{"formula": "rock-salt PbSe", "sg": "Fm-3m", "case": "-3% uniaxial strain along [111]", "xc": "GFN1-xTB (tight binding)", "energy relative to the unstrained cell [meV/atom]": 3.501, "uniaxial stress, positive in tension [GPa]": -1.391}